Compound & Space group & Case & Method & Result \\
\hline
monoclinic chromium fluoride CrF$_{2}$ & P2$_{1}$/c & +2.4% (100) biaxial strain, out-of-plane dimension fixed & CHGNet 0.3.0+D3(BJ) (machine-learned potential) & strain energy 3.606 meV/atom; mean biaxial stress (tension positive) 1.981 GPa \\
YScSi2O7 & C2 & +2% biaxial strain in the (001) plane & DFT-HSE06 & calculated bandgap energy 6.40 eV \\